Computed values

compound	symmetry	functional	E_form [eV per atom]	experiment
GaIn2Sb3	I-4m2	DFT (PBE)	-0.13	-
ZnS	P63/mmc	DFT (PBE)	-0.47	ZnS (sphalerite, F-43m): formation enthalpy = -206 kJ/mol (298 K)
AlB3N2P2	P3m1	SevenNet-0 (machine-learned potential)	-0.49	-
Sc3InN4	P4/mmm	RPBE	-1.36	-